First-principles data

With LAK on r2SCAN geometries, we obtain for Mo-doped ZnO (P63mc, 1.39% of Zn sites substituted, 5.9×10²⁰ cm⁻³) (neutral impurities periodically arranged on sites of 3m symmetry, undoped crystal's r2SCAN cell dimensions, no spin-orbit interaction) (remark: not checked against measurements) a centroid of the lowest minority-spin Mo d-derived conduction-band level above the VBM of 3.25 eV, a lower edge of the lowest minority-spin Mo d band in the conduction band relative to the VBM of 3.22 eV, a maximum energy of the lowest minority-spin Mo d-like conduction-band resonance above E_VBM of 3.44 eV, a filling of the lowest minority-spin Mo d level in the conduction band of 0.0 % and a Mo character of the lowest minority spin Mo d-derived conduction-band level of 68 %.